Crystal; Case; Functional; Lowest optical-branch frequency at the BZ center (negative for an imaginary mode) [cm^-1]
NbS₂ (niobium sulfide); ultrathin sheet; LDA; 230.2